Calculated properties

Calculations on an In atom (with a share of the trapped electrons; neighbours O at 2.12, 2.21, 2.24 and 2.42 Å; nearest metal In at 2.77 Å; 4.03 Å from the defect) at interstitial H (charge -1; as a hydroxyl; nearest metals Zn at 2.4 Å, Zn at 2.4 Å, Ga at 2.5 Å, In at 2.9 Å and Ga at 2.9 Å) in a-InGaZnO<sub>4</sub> at a low density of 5.53 g/cm³ with LAK on r²SCAN geometries (remark: such values missed their lab check, which had only other elements; a learned potential made the glass; metals trap two of the electrons, and in HSE06 such forms are almost never as stable as charge +1; includes a lasting rearrangement of the glass) yield a nuclear quadrupole interaction constant C_Q(¹¹⁵In) of -353 MHz and a η<sub>Q</sub> of 0.14. Calculations on an In atom (bonded to 5 O; 3.55 Å from the defect) at an O vacancy holding two H (charge +2; as one H on metal and a hydroxyl; the missing O was bonded to 2 In, 1 Ga and 1 Zn; nearest metals In at 1.6 Å, Ga at 2.4 Å, In at 2.5 Å, Zn at 2.8 Å and In at 3.7 Å) in amorphous In-Ga-Zn oxide (In:Ga:Zn = 4:1:1) with LAK on r²SCAN geometries (remark: such values missed their lab check, which had only other elements; a learned potential made the glass) yield a nuclear quadrupole interaction constant C_Q(¹¹⁵In) of 143 MHz.